DFT results

At the SevenNet-0 (machine-learned potential) level, RuNbO4 in Cmmm (+1% biaxial strain in the (001) plane) shows an energy relative to the unstrained cell of 1.387 meV/atom and a mean in-plane stress, positive in tension of 1.903 GPa.

At the PBEsol level, Na3BrI2 in P-3m1 (+1% biaxial strain in the (0001) plane) shows a volume of 31 Å³ per atom.

According to rVV10, Mo3ReS4Te4 in P3m1 has a calculated band gap of 0.0 eV.

At the r2SCAN level, GaInTe3 in C2/m shows an energy of formation of -0.3 eV per atom.